DFT results

Q: What does LAK on r²SCAN geometries give for a Zn atom (bonded to 4 O; 3.82 Å from the defect) at interstitial H (charge +1; as a hydroxyl; nearest metals Zn at 2.3 Å, Zn at 2.5 Å, In at 2.6 Å, In at 2.9 Å and Zn at 2.9 Å) in amorphous ternary oxide containing indium and zinc in a mole ratio of 1 to 3 (remark: such values missed their lab check; a learned potential made the glass; includes a lasting rearrangement of the glass)?
A: The quadrupole coupling C_Q of ⁶⁷Zn is 20.4 MHz.

Q: What does LAK on r²SCAN geometries give for a Zn atom (bonded to 5 O at 1.94 to 2.49 Å) in amorphous In-Zn oxide (In:Zn = 1:5) (defect-free, quenched sample 3) (remark: such values missed their lab check; a learned potential made the glass)?
A: The quadrupole coupling C_Q of ⁶⁷Zn is -21.9 MHz.

Task: estimate the r²SCAN result for a Zn atom (with a share of the trapped electrons; neighbours O at 1.99, 2.03 and 2.10 Å; nearest metal Zn at 2.64 Å; 2.45 Å from the defect) at interstitial H (charge -1; as a hydroxyl; nearest metals Zn at 2.4 Å, Zn at 2.6 Å, Zn at 2.6 Å, Zn at 2.6 Å and Zn at 2.7 Å) in amorphous Ga-Zn oxide (Ga:Zn = 1:2) (remark: such values missed their lab check; a learned potential made the glass; metals trap two of the electrons, and in HSE06 such forms are almost never as stable as charge +1; includes a lasting rearrangement of the glass).
Answer: quadrupole coupling C_Q of ⁶⁷Zn 16.6 MHz and field-gradient asymmetry η 0.09

Q: What does r²SCAN with semicore states give for a Zn atom (bonded to 4 O at 1.92 to 2.04 Å) in amorphous In-Ga-Zn-O (In:Ga:Zn = 1:3:6) (defect-free, melt-quenched sample 8) (remark: such values missed their lab check; a learned potential made the glass)?
A: The quadrupole coupling C_Q of ⁶⁷Zn is -18.2 MHz.

Q: What does LAK on r²SCAN geometries give for a Zn atom (bonded to 4 O; 2.87 Å from the defect) at interstitial H (charge -1; as H on metal; nearest metals Zn at 1.7 Å, In at 1.9 Å, Zn at 2.9 Å, Zn at 3.3 Å and Zn at 3.4 Å) in amorphous In-Zn oxide (In:Zn = 1:1) (remark: such values missed their lab check; a learned potential made the glass; usually not the lowest form at this charge; includes a lasting rearrangement of the glass)?
A: The quadrupole coupling C_Q of ⁶⁷Zn is -19.4 MHz.

Q: What does r²SCAN give for a Zn atom (bonded to 3 O; to 4 O without the defect; 1.78 Å from the defect) at an O vacancy (charge 0; the missing O was bonded to 1 Ga and 2 Zn; nearest metals Ga at 1.5 Å, Zn at 1.5 Å, Zn at 1.8 Å, Ga at 3.1 Å and Zn at 3.2 Å) in amorphous ternary oxide containing gallium and zinc in a mole ratio of 1 to 5 (remark: such values missed their lab check; a learned potential made the glass)?
A: The quadrupole coupling C_Q of ⁶⁷Zn is 17.9 MHz and the field-gradient asymmetry η is 0.61.

Q: What does LAK on r²SCAN geometries give for a Zn atom (bonded to 4 O; 3.59 Å from the defect) at an O vacancy with one H 3.6 Å away (charge -1; as H on metal; the missing O was bonded to 1 Ga and 3 Zn; the metals nearest to the vacant site are Zn at 1.2 Å, Ga at 1.6 Å, Zn at 2.4 Å, Ga at 3.0 Å and Ga at 3.5 Å) in amorphous In-Ga-Zn-O (In:Ga:Zn = 1:3:2) (remark: such values missed their lab check; a learned potential made the glass; metals trap two of the electrons, and in HSE06 such forms are almost never as stable as charge +1)?
A: The quadrupole coupling C_Q of ⁶⁷Zn is 15.1 MHz.

Q: What does LAK on r²SCAN geometries give for a Zn atom (bonded to 5 O; to 4 O without the defect; 3.85 Å from the defect) at interstitial H (charge -1; as a hydroxyl; nearest metals Ga at 2.4 Å, Ga at 2.6 Å, Zn at 2.7 Å, Ga at 2.8 Å and Ga at 2.8 Å) in amorphous ternary oxide containing gallium and zinc in a mole ratio of 1 to 1 (remark: such values missed their lab check; a learned potential made the glass; metals trap two of the electrons)?
A: The quadrupole coupling C_Q of ⁶⁷Zn is 28.8 MHz.